compound  system  theory  remark  distance from the attacked Ge to the leaving Se [Å]  distance from the attacked Ge to the molecule's F [Å]  distance from the molecule's F to the transferred H [Å]  distance from the leaving Se to the transferred H [Å]
GeSe glass  reaction Ge-Se + HF → Ge-F + H-Se of one molecule with one Ge-Se bond, at one 2.37 Å bond picked as typical, with the attacked Ge bonded to 2 Se and 2 Ge, and the leaving Se to 2 Ge at an angle of 107° to the bond, in the product  r2SCAN+rVV10  a learned potential made the glass  3.47  1.81  4.11  1.48